Computed values

Formula  Space group  Functional  Average volume per atom [Å^3/atom]
NbTi2Se6  R-3  r2SCAN+D3(BJ)-ATM  22.1